Computed values

ZrCu2TlF8 (#12); hybrid DFT (HSE06); maximum absolute local magnetic moment on Cu (atomic-sphere integration) 0.43 μ_B